Within B3LYP-D4/C-PCM, the first transition state in the aqueous oxidation of the Si-Si bond of SiF3-SiF3 (a cluster model of silicon) by HO2⁻ (3 further explicit waters, etchant at 1 mol/L, multistep oxidation; at this point: Si-O forms) is found to have a Si-Si distance (bond to the leaving group) of 2.312 Å, a magnitude of the imaginary frequency of 49 cm-1, a Si-O distance (forming bond) of 3.186 Å and an angle between the forming bond and the bond to the leaving group of 175 degrees.

Within B3LYP-D4/C-PCM, the intermediate of wet-chemical oxidation of the Si-Si bond of the Si cluster model SiH$_{2}$(SiH$_{3}$)-SiH$_{3}$ by aqueous H$_{2}$O$_{2}$ (1 further explicit water, etchant at 1 mol/L, multistep oxidation; at this point: with the bond whole) is found to have a Si-Si distance (bond to the leaving group) of 2.346 Å.

the first transition state in the aqueous oxidation of the Si-Si bond of Si(OH)3-SiH2PH2 (a cluster model of phosphorus-doped silicon) by H2O2 (3 further explicit waters, etchant at 1 mol/L, multistep oxidation; at this point: Si-O forms and H transfer) was studied in B3LYP-D4/C-PCM, where its Si-Si distance (bond to the leaving group) equals 2.350 Å, its magnitude of the imaginary frequency equals 380 cm-1, its Si-O distance (forming bond) equals 1.968 Å and its angle between the forming bond and the bond to the leaving group equals 88 degrees.

the third transition state in the aqueous cleavage of the Si-Si bond of SiF3-SiH2SiH3 (a cluster model of silicon) by F⁻ (3 further explicit waters, etchant at 1 mol/L, associative path; at this point: Si-Si breaks) was studied in B3LYP-D4/C-PCM, where its Si-Si distance (bond to the leaving group) equals 3.460 Å and its magnitude of the imaginary frequency equals 60 cm-1.

Within B3LYP-D4/C-PCM, the intermediate in the aqueous cleavage of the Si-Si bond of SiH2(SiH3)-SiH3 (a cluster model of silicon) by water (6 further explicit waters, in pure water, direct path with no adduct; at this point: with the bond broken and a new group on the center) is found to have a Si-Si distance (bond to the leaving group) of 4.121 Å, a Si-O distance (new bond) of 1.669 Å and an angle between the new bond and the bond to the leaving group of 44 degrees.

the fifth transition state in the aqueous cleavage of the Si-Si bond of SiH(NH2)2-SiH3 (a cluster model of silicon-rich nitride) by water (3 further explicit waters, in pure water, associative path; at this point: H transfer) was studied in B3LYP-D4/C-PCM, where its Si-Si distance (bond to the leaving group) equals 4.273 Å and its magnitude of the imaginary frequency equals 1133 cm-1.

the intermediate in the aqueous oxidation of the Si-Si bond of SiH(OH)-Si on an edge of a ten-atom cage cut from silicon and capped with H, as on a (100) face (a cluster model of silicon) by H2SO5 (3 further explicit waters, etchant at 1 mol/L, its parts already together, multistep oxidation; at this point: adduct) was studied in B3LYP-D4/C-PCM, where its Si-Si distance (bond to the leaving group) equals 2.385 Å.

the gas-phase oxidative addition Cu(acac) + Si2H6 → Cu(SiH3)2(acac) (acac: acetylacetonate) was studied in ωB97X-D3(BJ) (remark: the bond is only partly broken in the product), where its Si-Si distance (broken bond, in the product) equals 2.61 Å, its Si-Si Mayer bond order (broken bond, in the product) equals 0.47, its Cu-Si distance (new bond in the product) equals 2.28 Å and its Hirshfeld charge on the Cu in the product equals 0.40 e.

the first transition state in the aqueous oxidation of the Si-Si bond of SiH3-SiH3 (a cluster model of silicon) by HO2⁻ (4 further explicit waters, etchant at 1 mol/L, multistep oxidation; at this point: Si-O forms) was studied in B3LYP-D4/C-PCM, where its Si-Si distance (bond to the leaving group) equals 2.344 Å, its magnitude of the imaginary frequency equals 53 cm-1, its Si-O distance (forming bond) equals 2.235 Å and its angle between the forming bond and the bond to the leaving group equals 82 degrees.

the third transition state in the aqueous cleavage of the Si-Si bond of Si(OH)3-Si(SiH3)(GeH3)2 (a cluster model of SiGe) by HF (3 further explicit waters, etchant at 1 mol/L, associative path; at this point: H transfer) was studied in B3LYP-D4/C-PCM, where its Si-Si distance (bond to the leaving group) equals 4.330 Å and its magnitude of the imaginary frequency equals 862 cm-1.

Within B3LYP-D4/C-PCM, the second transition state in the aqueous oxidation of the Si-Si bond of SiH2(NH2)-SiH3 (a cluster model of silicon-rich nitride) by HO2⁻ (3 further explicit waters, etchant at 1 mol/L, multistep oxidation; at this point: Si-O forms and Si-O breaks) is found to have a Si-Si distance (bond to the leaving group) of 2.341 Å, a magnitude of the imaginary frequency of 58 cm-1, a Si-O distance (forming bond) of 2.986 Å and an angle between the forming bond and the bond to the leaving group of 49 degrees.